Simulation summary

PET-OMat-S (machine-learned potential) gives Sc3AgIn2 [P-3m1] a bulk modulus of 70 GPa. SevenNet-l3i5 (machine-learned potential) gives Cu2O3 [Fdd2] a bulk modulus of 85 GPa. DFT (PBEsol) gives Hf4BiAsP2 [P-6m2] a bulk modulus of 134 GPa. DFT (PBEsol) gives SrCaAl4Po8 [P422] a bulk modulus of 29 GPa. SevenNet-l3i5 (machine-learned potential) predicts that NbWMo2C2 [P21] has a bulk modulus of 246 GPa. DFT (PBEsol) predicts that Ba4SeSTe2 [Pmm2] has a bulk modulus of 37 GPa. PET-MAD-S 1.6 (machine-learned potential) gives Ti4WRu3 [P4/mmm] a bulk modulus of 169 GPa. DFT (r2SCAN) predicts that InAlGa2P3As [Pm] has a bulk modulus of 79 GPa.